Calculated properties

Tb-Nb-Ru compound TbNbRu$_2$ (Fm-3m, no. 225), temperature: 300, doping: 20; scattering in proportion to the density of states in r²SCAN with spin-orbit coupling; n-type Seebeck coefficient S (n = 10²⁰ cm⁻³, T = 300 K, scattering rate ∝ DOS): 3 μV K⁻¹; S (p = 10²⁰ cm⁻³, T = 300 K, τ⁻¹ ∝ DOS): 3 μV K⁻¹
potassium rhodium indium hydride (K$_2$RhInH$_6$) (Fm-3m, no. 225), temperature: 300, doping: 20; scattering in proportion to the density of states in r²SCAN with spin-orbit coupling; n-type Seebeck coefficient S (n = 10²⁰ cm⁻³, T = 300 K, scattering rate ∝ DOS): -102 μV K⁻¹; S (p = 10²⁰ cm⁻³, T = 300 K, τ⁻¹ ∝ DOS): 11 μV K⁻¹
strontium copper nitride (SrCuN) (P4$_2$/mmc, no. 131), temperature: 300, doping: 20; scattering in proportion to the density of states in r²SCAN with spin-orbit coupling; n-type Seebeck coefficient S (n = 10²⁰ cm⁻³, T = 300 K, scattering rate ∝ DOS): -10 μV K⁻¹; S (p = 10²⁰ cm⁻³, T = 300 K, τ⁻¹ ∝ DOS): -125 μV K⁻¹
AuTe2Cl (Cmcm), temperature: 300, doping: 20; scattering in proportion to the density of states in r²SCAN with spin-orbit coupling; n-type Seebeck coefficient S (n = 10²⁰ cm⁻³, T = 300 K, scattering rate ∝ DOS): 34 μV K⁻¹; S (p = 10²⁰ cm⁻³, T = 300 K, τ⁻¹ ∝ DOS): 57 μV K⁻¹
tetragonal TlInSe$_2$, temperature: 300, doping: 20; scattering in proportion to the density of states in r²SCAN; n-type Seebeck coefficient S (n = 10²⁰ cm⁻³, T = 300 K, scattering rate ∝ DOS): -35 μV K⁻¹; S (p = 10²⁰ cm⁻³, T = 300 K, τ⁻¹ ∝ DOS): 48 μV K⁻¹
Zn4KAsP2 (R-3m), temperature: 300, doping: 20; scattering in proportion to the density of states in r²SCAN with spin-orbit coupling; n-type Seebeck coefficient S (n = 10²⁰ cm⁻³, T = 300 K, scattering rate ∝ DOS): -177 μV K⁻¹; S (p = 10²⁰ cm⁻³, T = 300 K, τ⁻¹ ∝ DOS): 59 μV K⁻¹